{"formula": "O4TiW", "sg": "P2_1", "case": "point defect Ti(W)^×, 24-atom supercell, elemental reference states", "xc": "r²SCAN+rVV10", "energy of formation [eV]": -4.18}